Simulation summary

* Nb2N in P-31m, dissolved Be, rich limits set by the pure elements or spontaneous vacancies, ignoring other compounds: r2SCAN (remark: this method missed its lab check) equilibrium Ea for Nb-vacancy-assisted diffusion from the ground-state site, Nb-rich 6.83 eV, N-rich equilibrium activation enthalpy of diffusion via V_Nb, with its most stable site as the zero of energy 3.68 eV
* niobium nitride in P-6m2, hexagonal, solute Na atoms, rich limits set by the pure elements or spontaneous vacancies, ignoring other compounds: RPBE on r²SCAN geometries (remark: the same calculation in r2SCAN missed its lab check; a structure wasn't relaxed in its final electronic state; this route is in doubt) equilibrium Ea for Nb-vacancy-assisted diffusion from the ground-state site, Nb-rich 5.04 eV, N-rich equilibrium activation enthalpy of diffusion via V_Nb, with its most stable site as the zero of energy 3.13 eV